Formula  Space group  Case  Method  Remark  Result
orthorhombic Sb2Se3  Pnma  Al on Sb's site, site 4c at 0.36 0.25 0.96, in the growth that favours it most  r2SCAN+rVV10 with HSE06 band edges  further charges may be stable  formation energy with Fermi level in mid gap 0.56 eV
O6WY2(001) surface  P2_12_12_1, orthorhombic  terminated by 2 O over O, from the bulk band edges  r2SCAN  -  electron affinity 4.45 eV